Simulation summary

vacuum-separated HfO2 (-101) slab containing 8 cation layers and constructed from the monoclinic structure (space group P21/c), 1 O per face in a 35 Å² surface unit cell, each replaced with 2 Cl | PBEsol on r2SCAN+rVV10 geometries (remark: not checked against measurements) | surface energy σ (mean of both faces, relative to the crystal and free HCl and H2O at 0 K): 0.53 J/m² | energy with respect to the bulk monoclinic (P21/c) phase and isolated HCl and H2O molecules at 0 K: 144.6 meV per cation | E_sub per substitution of 2 Cl for one O on the pristine slab, using HCl and producing H2O (negative when energetically favoured): -2.081 eV | absolute electrostatic potential energy difference between the vacuum regions on either side of the slab: 0.00 eV
O-site N in amorphous In-Zn mixed oxide ([In]:[Zn] = 5:1), on O site, pre-defect bond distances to Zn/In/In = 1.90/2.09/2.22 Å | HSE06 (remark: a learned potential made the glass; not checked against measurements, and a related check on crystals missed; one site in one model) | E(1+/1-) - E_VBM: 2.30 eV
gaseous Te(NMe2), name: (dimethylamido)tellurium | ωB97M-V//ωB97X-D3(BJ) (remark: not checked against measurements) | vertical EA: 1.19 eV | EA_adiab: 1.61 eV | vertical detachment energy (VDE) of the anion: 1.79 eV
the gas-phase dissociative electron attachment e⁻ + IrF3(OH) → IrF3 + OH⁻ | CCSD(T)//ωB97X-D3(BJ) (remark: not checked against measurements) | thermochemical threshold at 0 K: 1.44 eV
w-GaN:Sc with Sc at 16.7% of cation sites, zero stress, one Ga40Sc8N48 special quasirandom structure (SQS), single-domain | r²SCAN (remark: not checked against measurements) | piezoelectric tensor component e33: 1.13 C/m² | piezoelectric tensor component e31: -0.46 C/m² | piezoelectric tensor component e15: -0.26 C/m² | e31,f: -0.87 C/m²
the reaction AlH2(N(CH3)3)* → AlH(N(CH3)3)* + H* on Al/Sc-terminated Al3Sc(111) | RPBE//rev-vdW-DF2 (remark: this method puts whole depositions too far uphill) | reaction energy with each species adsorbed separately: 0.03 eV
hydrolysis of the Al–N bond in the AlN cluster model Al(OH)2(H2O)-NHAl(OH)2(H2O) by H2O in aqueous solution, pure-water hydrolysis, 3 explicit water molecules added | DLPNO-CCSD(T)/CBS//B3LYP-D4 plus ωB97M-V/SMD solvation (remark: this method missed its lab check; includes the metal's uptake of water; the metal may hold too few waters; forms with a further bridge, which can be much lower, were left out) | Gibbs free energy of the reactant complex relative to the separated reactants at 25 °C: -8.8 kJ mol⁻¹ | activation free energy ΔG‡ for breaking the Al-N bond at 25 °C (referenced to infinitely separated reactants): 55.9 kJ mol⁻¹ | Gibbs free energy of the product complex relative to the separated reactants at 25 °C: -45.4 kJ mol⁻¹
beta-gallium oxide (C2/m, #12), H-for-O substitution, RTA solution at 300 K, 3-coordinated O site shared by two Ga tetrahedra, net charge +1, N_defect = 1×10^20 cm^-3, phonon–carrier scattering omitted | r2SCAN + T-matrix and Boltzmann transport (remark: this method missed its lab check on dopants that give free carriers; the defect's scattering is probably a little low) | ν at 50% cumulative κ_L: 2.1 THz | MFP below which phonons contribute 50% of the lattice thermal conductivity: 87 nm
isolated neutral Ar–K atom pair, lowest potential curve found, separated-atom asymptote set to zero | scalar-relativistic PBE0 (remark: not checked against measurements) | V(r = 1.6 Å): 14.58 eV | V(r = 1.8 Å): 7.556 eV | V(r = 2 Å): 3.811 eV | V(r = 2.2 Å): 1.894 eV | V(r = 2.4 Å): 0.944 eV | V(r = 2.6 Å): 0.482 eV
methyl-terminated OSG (SiCOH) with Me/Si ≈ 0.33 (Si30C10O55H30 cell), one Cl2 molecule, at one supercell's bottleneck, with a closest Cl–H contact of 2.58 Å and its centre 0.96 Å from the nearest atom of the empty host | rev-vdW-DF2 on r2SCAN+rVV10 geometries (remark: not checked against measurements; the glass is a bond-switching model; a lower path may be missing) | energy barrier for permeation from the gas phase to the highest saddle point on the most favourable path through the glass: 0.47 eV | overall diffusion barrier along the optimal minimum-energy path (MEP) through the glass, referenced to the lowest-energy site: 1.05 eV
molybdenum interstitial in amorphous TiO2, charge state +6, averaged over cells | PBEsol on r2SCAN geometries (remark: not checked against measurements; a learned potential made the glass; a saddle is unconfirmed; a lower path may be missing) | overall barrier to travel 10 Å from the most stable position: 5.15 eV
isolated neutral Cs–La atom pair, lowest state identified, spin-unrestricted SCF | scalar-relativistic Hartree-Fock (remark: unlike r2SCAN's) | net number of unpaired electrons at 0.35 Å: 2 | net number of unpaired electrons at 0.7 Å: 2 | net number of unpaired electrons at 0.8 Å: 6 | net number of unpaired electrons at 0.9 Å: 0.00 | net number of unpaired electrons at 1 Å: 0.00 | net number of unpaired electrons at 1.4 Å: 6